[PBE+U] Eu8CoAl3 (space group P63mc): volume = 32.7 Å³/atom
[LDA] barium monoferrite (BaFe2S4), +2% uniaxial strain along [100]: maximum site-projected spin moment = 2.547 μB